First-principles data

- TiO$_{2}$ (space group Pna2$_{1}$, No. 33): WC calculated VBM–CBM gap 3.3 eV [experimental value: TiO2 (phase not stated): band gap 3.0 eV (bulk)]
- Li2CdSiSe2STe (space group Cm): HSE06 calculated VBM–CBM gap 2.5 eV